compound	symmetry	method	K$_{0}$ [GPa]
Ti3CAs	Cmcm	r2SCAN meta-GGA	173